DFT results

Crystal & Symmetry & Functional & Sommerfeld coefficient γ in r2SCAN [mJ/(mol K²)] \\
\hline
ZrNb8 & I4/mmm & r2SCAN with the coupling to phonons & 84.59 \\
Zr$_{3}$Ti$_{2}$Ir$_{3}$ intermetallic & P6$_{3}$/mcm, no. 193 & r2SCAN with the coupling to phonons & 28.45 \\
Ra$_{6}$IrPt$_{2}$ intermetallic & C2/m, no. 12 & r2SCAN with the coupling to phonons & 11.49 \\
zirconium tantalum nitride (Zr$_{6}$TaN$_{7}$) & R$\bar{3}$, no. 148 & r2SCAN with the coupling to phonons & 23.53 \\
C$_{4}$Nb$_{3}$OZr$_{2}$ & R$\bar{3}$m, no. 166 & r2SCAN with the coupling to phonons & 16.17 \\
nickel diphosphide & Pnnm, no. 58 & r2SCAN with the coupling to phonons & 1.62 \\
strontium nickel phosphide (SrNi$_{2}$P$_{2}$) & I4/mmm, no. 139 & r2SCAN with the coupling to phonons & 11.01 \\
HfTiN2 & R-3m & r2SCAN with the coupling to phonons & 6.57 \\